{"formula": "YNbO4", "sg": "P21", "xc": "vdW-DF-C09", "computed Eg (direct) [eV]": 2.790, "experiment": "YNbO4 (C2/c): band gap 4.1 eV"}
{"formula": "orthorhombic barium lead oxide", "case": "neutral vacant oxygen site (5-fold site), 30-atom cell, μi = μi(pure element)", "xc": "PBE+D3(BJ)", "remark": "doubtful: it includes the strain energy of another functional's geometry", "defect formation energy [eV]": 2.0}
{"formula": "Ag4BrCl3", "sg": "P-43m, No. 215", "xc": "GFN1-xTB (tight binding)", "average electron effective mass [m_e]": 0.86}
{"formula": "R-niobia", "case": "(100) surface plane, 19.3 Å thick layer", "xc": "DFT (PBEsol)", "mean nearest-neighbor separation [Å]": 1.844, "extent of the slab's atomic coordinates along the surface normal [Å]": 17.34, "shortest interatomic distance [Å]": 1.759}
{"formula": "MgCd2Te3", "sg": "P3m1, No. 156", "case": "(11-20) surface plane, 9.3 Å thick layer", "xc": "DFT (PBE)", "mean nearest-neighbor separation [Å]": 2.795, "extent of the slab's atomic coordinates along the surface normal [Å]": 7.512, "shortest interatomic distance [Å]": 2.763}
{"formula": "silver tantalate", "sg": "R-3c, No. 167", "case": "(11-20) surface plane, 8.2 Å thick layer", "xc": "PET-OMat-S (machine-learned potential)", "surface energy per unit area [J/m2]": 0.9}
{"formula": "LaYAl2O6", "sg": "Imm2, No. 44", "xc": "DFT (LDA)", "computed maximum gap around the Fermi energy [eV]": 4.059, "computed HOMO-LUMO energy gap ΔEHL [eV]": 4.059}
{"formula": "CuAlI4", "sg": "C2/m", "xc": "optB86b-vdW", "average electron effective mass [m_e]": 0.58}
{"formula": "YSc3In2N6", "sg": "Pmmm, No. 47", "xc": "DFT (r2SCAN)", "remark": "doubtful: it includes the strain energy of another functional's geometry", "formation energy [eV/atom]": -1.4}
{"formula": "LaSc2S3", "sg": "Immm, No. 71", "xc": "WC", "density of states N(E) averaged over approximately EF ± 0.4 eV [states/eV per atom]": 0.558}
{"formula": "Mg3Sn", "sg": "P63/mmc", "case": "neutral Mg interstitial, 24-atom cell, Sn-rich", "xc": "rSCAN", "remark": "doubtful: it includes the strain energy of another functional's geometry", "defect formation energy [eV]": 1.8}
{"formula": "ScVTa2O8", "sg": "Imm2, No. 44", "xc": "RPBE", "remark": "doubtful", "density of states N(E) averaged over approximately EF ± 0.4 eV [states/eV per atom]": 0.261, "DOS spin polarization near EF [%]": 99.66}
{"formula": "hafnium zirconate", "sg": "Pmma, No. 51", "case": "neutral lithium in an interstitial position, 24-atom supercell", "xc": "DFT (PBEsol)", "remark": "doubtful: the moment doesn't fit the electron count, so bands are partly filled on this k-mesh", "total spin moment per cell [μB]": 0.665, "max. atomic spin moment ms [μB]": 0.024}
{"formula": "GaAl2P3", "sg": "P3m1, No. 156", "case": "(11-20) surface plane, 7.7 Å thick layer", "xc": "revPBE", "ionization potential (IP) [eV]": 5.5}
{"formula": "Co3NiFe8", "sg": "Pm-3m, No. 221", "case": "iron-site germanium, on 1 of 16 sublattice sites", "xc": "DFT (r2SCAN)", "density of states N(E) averaged over approximately EF ± 0.4 eV [states/eV per atom]": 0.525, "DOS spin polarization near EF [%]": -49.65, "total spin moment per cell [μB]": 53.79, "max. atomic spin moment ms [μB]": 3.000}
{"formula": "HfZrC2", "sg": "R-3m", "case": "(10-10) surface, 4.7 Å film", "xc": "DFT (PBEsol)", "surface energy per unit area [J/m2]": 4.2}
{"formula": "low kalsilite (KAlSiO4)", "case": "neutral vacant aluminum site, 42-atom cell, μi = μi(pure element)", "xc": "PET-OMat-S (machine-learned potential)", "defect formation energy [eV]": 12.9}
{"formula": "Na3LiI4", "sg": "R-3m, No. 166", "case": "(10-10) surface plane, 5.2 Å thick layer", "xc": "WC", "electron affinity χ [eV]": 2.3}
{"formula": "LiCuZr4Sb6", "sg": "I-42m, No. 121", "xc": "DFT (LDA)", "remark": "doubtful", "enthalpy of mixing ΔH_mix from the P-4m2 end members CuZr2Sb3 and LiZr2Sb3 [meV per atom]": 0.589}
{"formula": "Co2Ni2Al3In", "sg": "I4mm", "xc": "DFT (r2SCAN)", "remark": "doubtful: it includes the strain energy of another functional's geometry", "formation energy [eV/atom]": -0.4}
{"formula": "BaSrHf2O6", "sg": "Cmmm, No. 65", "xc": "DFT (r2SCAN)", "formation energy [eV/atom]": -3.6}
{"formula": "TiNbC2", "sg": "R-3m, No. 166", "xc": "DFT (PBE)", "remark": "doubtful: it includes the strain energy of another functional's geometry", "formation energy [eV/atom]": -0.8}
{"formula": "PbSnSTe", "sg": "R3m, No. 160", "case": "neutral vacant tin site, 28-atom supercell", "xc": "r²SCAN+rVV10", "computed maximum gap around the Fermi energy [eV]": 0.654, "computed HOMO-LUMO energy gap ΔEHL [eV]": 0.000}
{"formula": "FeNiB2", "sg": "P21/m, No. 11", "case": "(010) surface plane, 9.1 Å thick layer", "xc": "PET-MAD-S 1.6 (machine-learned potential)", "surface energy per unit area [J/m2]": 3.0}
{"formula": "beta-Si3N4", "sg": "P63/m", "case": "(0001) surface, 4.4 Å film", "xc": "PBEsol+D3(BJ)", "remark": "doubtful: it includes the strain energy of another functional's geometry", "surface energy per unit area [J/m2]": 3.5, "experiment": "Si3N4 (phase not stated): mean surface energy 1.8 J/m² (clean powder surface)"}
{"formula": "GaAl2", "sg": "I4/mmm", "case": "(001) surface, 5.9 Å film", "xc": "DFT (PBE)", "work function [eV]": 4.3}
{"formula": "Sn2GeSi", "sg": "C2/m, No. 12", "case": "(001) surface plane, 7.5 Å layer with hydrogen surface passivation", "xc": "DFT (PBE)", "slab thickness between the outermost non-H nuclei [Å]": 5.700, "smallest separation between two non-hydrogen atoms [Å]": 2.469}
{"formula": "CsSrCl3", "sg": "Cmcm", "case": "(110) surface, 12.4 Å film", "xc": "DFT (PBEsol)", "mean nearest-neighbor separation [Å]": 2.914, "extent of the slab's atomic coordinates along the surface normal [Å]": 10.63, "shortest interatomic distance [Å]": 2.730}
{"formula": "NaSb", "sg": "P21/c", "case": "(001) surface, 16.4 Å film", "xc": "HSE06@PBE", "computed Eg (direct) [eV]": 1.271, "experiment": "bulk NaSb (P21/c): band gap 0.82 eV"}
{"formula": "MgCoNi2C", "sg": "P4/mmm, No. 123", "xc": "DFT (PBE)", "density of states N(E) averaged over approximately EF ± 0.4 eV [states/eV per atom]": 0.636}
{"formula": "YPtCu4", "sg": "F-43m, No. 216", "case": "neutral copper on the yttrium site, 24-atom supercell", "xc": "PBE+rVV10L", "density of states N(E) averaged over approximately EF ± 0.4 eV [states/eV per atom]": 0.419}
{"formula": "KFeSe2", "sg": "C2/c", "case": "(001) surface, 10.4 Å film", "xc": "DFT (PBE)", "remark": "not the ground state", "work function [eV]": 4.5}